| Compound | Space group | System | Method | Net moment [μB per atom] |
|---|---|---|---|---|
| Co1 Ni7 | R-3m | on the lattice of Fe7Co | AM05 | 0.7 |
| Co1 Ni1 Pt2 W2 | P4mm | on the lattice of Fe2CoPt2Ni | HSE06 | 0.4 |
| AlB2-type CrB2 | P6/mmm | +2% biaxial strain in the (0001) plane | HSEsol | 0.8 |
| Cr2Ni2AgAu3 | Fmmm | on the lattice of Cr2Pd2AgAu3 | HSE06 | 1.4 |